At the RPBE ΔSCF on r²SCAN+rVV10 geometries level, a surface Ru atom (bonded to O and 9 Ru, and to Cl of the adsorbate; 1.1 Å below the adsorbate-free surface's top heavy atom; one of 2 alike) beside reacted HCl (split into Cl (on Ru) and H (on Ru)) on (2×2)-O/Ru(0001) (0.25 ML, hcp hollow) (surface concentration Γ = 0.99 nm⁻²) (remark: other products may be lower) shows an E_B(Ru 3d5/2) (E_F = 0, calibrated to one experimental line) of 280.11 eV and a Ru 3d5/2 binding energy shift relative to the substrate peak of 0.11 eV.